aluminum vanadate (P2/c), 3 GPa | DFT (PBEsol) | V/N 9.0 Å³/atom
Al1 In2 Zr1 (I-4m2) | SevenNet-0 (machine-learned potential) | V/N 20.9 Å³/atom
TlNaCdO2 (C2/m) | MACE-MPA-0 (machine-learned potential) | V/N 19.0 Å³/atom
In1 Ir1 S1 (Pmn21) | MACE-MPA-0 (machine-learned potential) (remark: doubtful: it relaxed to a cell whose proportions differ from the given one's by over 8%) | V/N 19.1 Å³/atom